First-principles data

[PBEsol] TiMnCo4 (space group F-43m), -1.5% biaxial strain in the (001) plane: density ρ = 8.193 g/cm3, mean nearest-neighbour distance = 2.403 Å, smallest first-neighbour distance of cobalt = 2.266 Å, distance from cobalt to the furthest atom in its first coordination sphere = 2.315 Å, strain component in the direction normal to (001) = 1.469 %
[MACE-MPA-0 (machine-learned potential)] RuNiIr6 (space group Cmmm, #65): heat of formation = 0.0 eV/atom
[PBEsol] BaSrZrTaO6 (space group P42/mmc): cell volume per atom = 14 A^3/atom
[PET-OMat-S (machine-learned potential)] Cu5RhMo2 (space group Amm2, #38): min. optical phonon freq. at Γ (imag. as negative) = 60.38 cm⁻¹
[SevenNet-0 (machine-learned potential)] Ca2V2Ni11Pd (space group I4/mmm): min. optical phonon freq. at Γ (imag. as negative) = 67.52 cm⁻¹
[PBEsol] YAgSSe (space group P21): heat of formation = -1.3 eV/atom
[PBEsol] CdTlSbBr6 (space group P312, #149): bulk modulus B = 16 GPa
[r2SCAN+rVV10] C12H14MnN4O14 (space group P-1, #2) (remark: without LO-TO splitting): top zone-centre optical mode = 3702 cm⁻¹
[SevenNet-l3i5 (machine-learned potential)] CrNb3 (space group Immm, #71) (remark: doubtful: it relaxed to a cell whose proportions differ from the given one's by over 8%; without LO-TO splitting): top zone-centre optical mode = 232 cm⁻¹
[PBEsol] In4ZnP4Se (space group R3m, #160): cell volume per atom = 25 A^3/atom
[rVV10] NpO2F2 (space group R-3m): largest local magnetic moment (spin contribution) = 0.785 μB
[r2SCAN-L] BeO (space group P42/mnm), -1% uniaxial strain along [100]: effective mass of electrons = 0.60 m_e
[PBEsol] Ag2Rb2Cs2PAs (space group Pm, #6): heat of formation = -0.3 eV/atom
[GFN1-xTB (tight binding)] ZrSi5C6 (space group P-4m2, #115): cell volume per atom = 12 A^3/atom
[vdW-DF3-opt1] NiPd2CoSi4 (space group Pm, #6): cell volume per atom = 13 A^3/atom
[PBEsol] Ti3Nb2ZrGe2Si (space group Amm2, #38), (010) in-plane biaxial strain of +2.4%: cell volume per atom = 17 A^3/atom
[HSE06] CuBC4N4 (copper(I) tetracyanoborate) (space group P-43m, #215), (110) in-plane biaxial strain of +2%: theoretical Eg^dir = 4.870 eV, energy relative to the unstrained structure = 2.020 meV per atom, avg. in-plane stress (+ = tension) = 1.123 GPa
[LDA] BiCr2Te6 (space group P-31m, #162), AFM, alternating (0001) planes: density of states N(E) averaged over approximately EF ± 0.4 eV = 0.448 states/eV per atom, largest local magnetic moment (spin contribution) = 3.022 μB
[r2SCAN] MnFeGe (space group Pmmn): heat of formation = -0.2 eV/atom
[LDA] AgInS2 (silver indium disulfide) (space group P3m1, #156), with the lattice vectors of AgInSe2: mean Fermi speed = 2.787 10⁵ m/s
[PET-OMAD-S (machine-learned potential)] GaZnHf4N2 (space group P-6m2, #187), +3% axial strain along [11-20] at fixed cross-section: energy relative to the unstrained structure = 10.29 meV per atom, uniaxial stress (tension positive) = 7.019 GPa
[HSE06] ZnIr2Fe (space group R-3m, #166), parallel spin configuration: net magnetic moment μ = 1.0 Bohr magnetons per atom
[PET-OMAD-S (machine-learned potential)] Ti7Pt (space group Fm-3m, #225) (remark: without LO-TO splitting): top zone-centre optical mode = 232 cm⁻¹
[SevenNet-0 (machine-learned potential)] Lu6As3Sb2Bi (space group C2/m, #12): heat of formation = -1.2 eV/atom